| Formula | Space group | System | Functional | Calculated E_gap [eV] | expt. |
|---|---|---|---|---|---|
| Ba2Pt2SnSbGe4 | Amm2 | - | TASK | 0.0 | - |
| PbMgBiH | P4/nmm | - | WC | 0.0 | - |
| CaP | C2/m | at the lattice parameters of BaP | HSE06 | 0.4 | - |
| MgSnPAs | Cc | - | HSE06 | 1.6 | - |
| KGaSe2 | C2/c | +2.4% biaxial strain in (001), no Poisson relaxation | TASK | 3.7 | - |
| Mg5HgO6 | C2/m | - | PBEsol | 1.5 | - |
| CdIn2Te2Se2 | C2 | - | HSE06 | 1.6 | - |
| AuAg3 | I4/mmm | -3% biaxial strain in the (001) plane, other dimensions held | vdW-DF3-opt2 | 0.0 | - |
| alpha-quartz GeO2 | - | +6.75% [1-100]/[11-20] shear strain | HSE06 | 5.4 | unstrained GeO2 (hexagonal, quartz type, P3121): band gap = 6.6 eV |
| Zr2P2O | C2/m | ε_biax = -3% in the (100) plane | HSE06 | 0.0 | - |
| SrPbTeO6 | P312 | +4.5% [0001]/[11-20] shear strain | HSE06 | 3.4 | - |
| ZrNbMn2 | P4/mmm | - | r2SCAN | 0.0 | - |